transition-state theory on r2SCAN+rVV10 predicts that H2O adsorbed on a full inhibitor layer of (dimethylamino)trimethylsilane (bound by SiMe3(NMe2) + H* → SiC3H9* + C2H7N; 2.8 per nm²) on amorphous SiO2 with 4.1 OH/nm² (surface cell area 1.45 nm²) (remark: this method missed its lab check on layers' densities and losses; one patch of a glass that a learned potential made; the slab has a lower form) has an Arrhenius activation energy of molecular desorption at 250 °C of 0.47 eV, a log10 of the desorption prefactor of the molecularly adsorbed species in s⁻¹ at 250 °C of 15.3, a log10 of the molecular desorption rate constant in s⁻¹ at 150 °C of 9.7, a log10 of the molecular desorption rate constant in s⁻¹ at 250 °C of 10.8, a log10 of the molecular desorption rate constant in s⁻¹ at 350 °C of 11.5 and a log10 of the molecular desorption rate constant in s⁻¹ at 450 °C of 12.0.

transition-state theory on rev-vdW-DF2//r2SCAN+rVV10 predicts that bis(ethylcyclopentadienyl)ruthenium adsorbed on a-Si3N4 surface bearing 4.3 NH2 groups and 4.3 NH groups per nm² (surface cell area 1.16 nm²) (remark: not checked against measurements; crowded by its periodic images; one patch of a glass that a learned potential made; the slab has a lower form) has an Arrhenius activation energy of molecular desorption at 250 °C of 0.69 eV, a log10 of the molecular desorption rate constant in s⁻¹ at 150 °C of 9.3, a log10 of the molecular desorption rate constant in s⁻¹ at 250 °C of 10.9, a log10 of the molecular desorption rate constant in s⁻¹ at 350 °C of 12.0 and a log10 of the molecular desorption rate constant in s⁻¹ at 450 °C of 12.7.